Computed values

When InTi₃O [Cmcm, No. 63] is calculated with HSE06 hybrid DFT, the electronic DOS in a window of about ±0.4 eV centered on the Fermi energy is 0.404 states/eV per atom.
When an Al-for-Zn substitution in Zn₄ScCa [F-43m, No. 216] (1 in every 16 substituted) is calculated with r2SCAN meta-GGA, the electronic DOS in a window of about ±0.4 eV centered on the Fermi energy is 0.485 states/eV per atom.
We ran optB88-vdW on a Ge-for-Al substitution in Al₂SrAs₂ [R-3m, No. 166] (1 in every 14 substituted) (remark: doubtful) and found that its total spin moment ms of the cell is 0.003 μB and its largest local spin magnetic moment μ_spin is 0.000 μB.
When a (001) film of AuAg4 (about 10 Å thick ({100} on the underlying cubic axes)) is calculated with HSE06 hybrid DFT, the calculated band gap is 0.00 eV.